Computed values

trigonal InGaAl2Sb4 (P3m1), 30% unlike-species pairs, P3m1 ordering by DFT-PBEsol -> crystal density 4.949 g/cm3, average distance from each atom to its closest neighbor 2.685 Å, unit-cell edge length a 4.404 Å, c lattice constant 28.99 Å
rhombohedral Ge2InSbS5 (R3m) by r2SCAN+rVV10 -> crystal density 4.442 g/cm3, average distance from each atom to its closest neighbor 2.561 Å, unit-cell edge length a 3.778 Å, c lattice constant 49.17 Å, average distance from the S site to the atoms in its nearest-neighbour shell 2.728 Å